Calculated properties

We ran revPBE0 on Li2AlGaSe2Te2 [P1] and found that its calculated energy gap is 2.21 eV.
We ran HSE06@PBE on IrTe$_6$Br$_3$ [R-3c, no. 167] (+1.5% [0001] uniaxial strain) and found that its calculated energy gap is 1.47 eV.
We ran r²SCAN on Hf$_2$OCl$_5$ [I4/mmm, no. 139] (+2% biaxial strain parallel to (001)) and found that its calculated energy gap is 0.00 eV.
When ScInAl$_2$N$_4$ [P4/mmm, no. 123] is calculated with AM05, the calculated energy gap is 1.37 eV.
When Na2SrO2 [P-3m1] is calculated with DFT-LDA, the calculated energy gap is 2.93 eV.
We ran r²SCAN on MgTiS3 [C2/c] (on the lattice of MgSiS3) and found that its calculated energy gap is 1.54 eV.
When TiMo [C2/m, no. 12] is calculated with r2SCAN+SOC, the calculated energy gap is 0.00 eV.
When KNiO$_6$I [P312, no. 149] is calculated with DFT-LDA, the calculated energy gap is 1.22 eV.
When Ba4SnGe3O12 [P1] (+2% biaxial strain in the (001) plane) is calculated with GLLB-SC, the calculated energy gap is 5.98 eV.
We ran optB88-vdW on Ag2CuAu9 [C2/m] (+1.5% biaxial strain in the (100) plane) and found that its calculated energy gap is 0.00 eV.
When GeAs$_2$Te$_4$ [R-3m, no. 166] (-1% biaxial strain parallel to (0001)) is calculated with r2SCAN+rVV10, the calculated energy gap is 0.30 eV.
When Hf$_3$Zr$_6$Ti$_3$Fe$_2$Se$_4$ [P31m, no. 157] (at a pressure of 1.5 GPa) is calculated with r2SCAN+rVV10, the calculated energy gap is 0.00 eV.